Simulation summary

ωB97M-V//ωB97X-D3(BJ) run on gaseous Pd(O2CH), name: (formato)palladium finished: Pd 4d character of the orbital vacated on vertical ionization = 79 %, O 2p character of the orbital vacated on vertical ionization = 14 %, hole-orbital RMS radius (vertical ionisation) = 1.2 angstrom
r²SCAN+rVV10 run on Ru(0001), with a full layer of H in fcc hollows, N atom (bonded to H, C and N) of intact adsorbed 1,2,4-triazole, coverage 0.99 per nm² finished: nitrogen–hydrogen bond length = 1.02 angstrom, nitrogen–carbon bond length = 1.34 angstrom, N-N bond distance = 1.35 angstrom, z − z(top heavy atom of the adsorbate-free surface) = 3.2 angstrom
r²SCAN run on Cu (Fm-3m), In migration by the vacancy mechanism, path: the lowest for long-range travel, on Cu's site, paired with a vacancy of Cu (remark: the same calculation in PBEsol missed its lab check) finished: activation volume for migration (positive when the barrier increases with pressure) = 1.9 Å³, rate of change of the diffusion barrier with equibiaxial tensile strain in the (111) plane, lowest value over orientations = -32 meV/%, highest slope of migration energy vs. tensile biaxial strain in the (111) plane among hop orientations = -17 meV/%, lower limit over orientations of the slope of hopping barrier versus tensile strain, uniaxial loading along [100] = -61 meV/%, max. dE_m/dε over orientations (uniaxial stress ∥ [100], tensile ε > 0) = 35 meV/%
LC-ωPBE-D3(BJ)/SMD//B3LYP-D4 run on the aqueous cleavage of the Si-C bond of Si(OSiH3)3-CH3 (a cluster model of a low-k organosilicate) by NH2O⁻, 3 further explicit waters, etchant at 1 mol/L, associative path (remark: this method missed its lab check; B3LYP-D4 and ωB97M-V disagree, so the saddle may be misplaced) finished: Gibbs free energy of activation ΔG‡ at 25 °C for the greatest climb from the reactants or any previously reached minimum = 130.0 kJ/mol, log10 k (Eyring, per bond, k in s⁻¹, 25 °C, 1 M etchant) = -10.0
r²SCAN run on FeB-type TiSi (remark: not checked against measurements) finished: ballistic conductance per unit area across the (001) plane = 0.231 ×10¹⁵ S/m², ballistic conductance per unit area across the (100) plane = 0.235 ×10¹⁵ S/m², ballistic conductance per unit area across the (010) plane = 0.249 ×10¹⁵ S/m², ballistic conductance per unit area across the (110) plane = 0.244 ×10¹⁵ S/m², ballistic conductance per unit area across the (101) plane = 0.238 ×10¹⁵ S/m², ballistic conductance per unit area across the (011) plane = 0.247 ×10¹⁵ S/m²
PBEsol ΔSCF on r²SCAN+rVV10 geometries run on monoclinic HfO2(-111) hydroxylated to 2.3 bridged and 2.3 terminal OH groups/nm², surface O atom (bonded to 3 Hf; 3.2 Å below the surface's top heavy atom; one of 3 alike) (remark: its lab check passed, but had no case like this) finished: O 1s binding energy (referenced to the vacuum level, calibrated to one measured line) = 535.33 eV, O 1s binding energy shift relative to the substrate peak = -0.02 eV
r²SCAN+rVV10 run on monoclinic (P21/c) HfO2 with Y on 18.8% of the cation sites and compensating vacancies on 4.69% of the O sites, stress-free, one quasi-random Hf26Y6O61 cell finished: mean Bader charge on Y atoms = 2.24 e, mean Bader charge on Hf atoms = 2.71 e, mean Bader charge on O atoms = -1.37 e
CCSD(T)//ωB97X-D3(BJ) run on gas-phase dipolar dissociation e⁻ + MoCl(CO)2 → MoCl(CO)⁻ + CO⁺ + e⁻ (remark: not checked against measurements; a ground state's spin is unsure) finished: thermodynamic threshold (T = 0 K) = 13.74 eV
r²SCAN run on amorphous InGaZnO4 (a-InGaZnO4), In atom (bonded to 5 O and 1 H; to 6 O without the defect; 2.14 Å from the defect) at an O vacancy holding two H (charge 0; as two H on metals; the missing O was bonded to 3 In and 1 Zn; nearest metals In at 2.1 Å, In at 2.3 Å, Zn at 2.3 Å, In at 2.4 Å and Zn at 2.9 Å) (remark: not checked against measurements; a learned potential made the glass; includes a lasting rearrangement of the glass; with the core hole its sign may differ) finished: initial-state chemical shift of the In 1s binding energy from its mean in the defect-free film = 0.11 eV, defect-induced initial-state shift in the In 1s binding energy of the same atom = 0.43 eV
r²SCAN run on oxygen interstitial (O_i) in a-In-Ga-Zn-O with In:Ga:Zn = 1:4:1, site relaxing to a peroxide at q = 0, d(O–Ga) = 1.96 Å and d(O–In) = 2.28 Å on the first O, d(O–Ga) = 1.97, 2.11 Å on the second (remark: a learned potential made the glass; not checked against measurements, and a related check on crystals missed; a single hole may be bound too weakly; one site in one model) finished: effective correlation energy U = -0.95 eV
HSE06 on r²SCAN geometries run on a-In–Ga–Zn–O with cation ratio In:Ga:Zn = 3:1:1, Zn atom (bonded to 4 O at 1.88 to 2.09 Å), defect-free, melt-quenched sample 1 (remark: such values missed their lab check; a learned potential made the glass) finished: C_Q (e²qQ/h) of ⁶⁷Zn = 21.8 MHz
r²SCAN-D4/SMD//B3LYP-D4 run on the aqueous cleavage of the Si-Si bond of SiH(NH2)2-SiH3 (a cluster model of silicon-rich nitride) by OH⁻, 3 further explicit waters, etchant at 1 mol/L, associative path (remark: this method missed its lab check) finished: ΔGPC relative to isolated reactants (T = 25 °C) = -100.0 kJ/mol
r²SCAN+rVV10 run on free-standing Hf0.5Zr0.5O2 slab (parent phase: monoclinic P21/c, orientation: (011), cation layers: 8), ordering: alternating Hf/Zr planes, surface substitution: O → 2 F, substitutions per face per cell: 2, cell area: 38 Å² (remark: not checked against measurements) finished: effective co-ordination number of cation layer 1, counting inwards from each face and averaging the two = 5.65, effective co-ordination number of cation layer 2, counting inwards from each face and averaging the two = 6.7, effective co-ordination number of cation layer 3, counting inwards from each face and averaging the two = 6.6, effective co-ordination number of cation layer 4, counting inwards from each face and averaging the two = 6.7
DD-PBE0 run on N on O's site in amorphous Ga-Zn oxide (Ga:Zn = 2:1), at an O site originally bonded to Ga at 1.83 Å, Ga at 1.94 Å, Zn at 2.09 Å, Fermi level at the conduction band minimum, against ½N2 and ½O2 (remark: a learned potential made the glass; not checked against measurements, and a related check on crystals missed; one site in one model) finished: formation energy of the defect in the -1 charge state = 2.95 eV
HSE06 on r²SCAN+rVV10 geometries run on rock salt-type AlN:Li,Ti (4.17% Li, 8.33% Ti, relative to all cations), no applied stress, one SQS realization with cell contents Al42Ti4Li2N48 (remark: this method missed its lab check) finished: calculated E_gap (counting any defect levels) = 2.22 eV
PBEsol on rescaled r²SCAN geometries run on Ag (#225), pair of substitutional In and Rh atoms on the Ag sublattice, supercell of 108 sites, pair distance 5.05 Å, ideal sites 5.03 Å apart, 2 shared host neighbours (remark: the same calculation in r2SCAN missed its lab check on indium's pairs in Cu and Ag; may not be converged with the k-mesh) finished: binding energy (positive for attraction) = 0.006 eV